CuSc23Se24S24 (P1)
functional: r2SCAN
formation energy per atom: -1.62 eV/atom